Calculated properties

crystal; system; theory; remark; average formation energy per adsorbate at a coverage of 4.5 nm⁻², relative to gas-phase CH4 and H2 [eV]
an adlayer of EtCp on Al/Ru-terminated RuAl(110); 1.77 nm² cell; rev-vdW-DF2; "not checked against measurements; a forced packing, past saturation"; 6.46